Calculated properties

rhombohedral Sr2Mg5Zn12 [R-3m]; DFT (r2SCAN); absorptive part of the interband relative permittivity at 0.5 eV 158; absorptive part of the interband relative permittivity at 0.75 eV 84; absorptive part of the interband relative permittivity at 1 eV 57; absorptive part of the interband relative permittivity at 1.25 eV 47; absorptive part of the interband relative permittivity at 1.5 eV 39; absorptive part of the interband relative permittivity at 2 eV 19
tetragonal Rh2ZnIn [P4/mmm]; DFT (r2SCAN); absorptive part of the interband relative permittivity at 3 eV 11; absorptive part of the interband relative permittivity at 5 eV 5.5
CaLa3Sb4 [Pm-3m]; r²SCAN+rVV10; absorptive part of the interband relative permittivity at 3 eV 11; absorptive part of the interband relative permittivity at 5 eV 8.3
orthorhombic Ca5YGa6 [Immm]; DFT (r2SCAN); absorptive part of the interband relative permittivity at 0.5 eV 66; absorptive part of the interband relative permittivity at 0.75 eV 30; absorptive part of the interband relative permittivity at 1 eV 18; absorptive part of the interband relative permittivity at 1.25 eV 16; absorptive part of the interband relative permittivity at 1.5 eV 19; absorptive part of the interband relative permittivity at 2 eV 18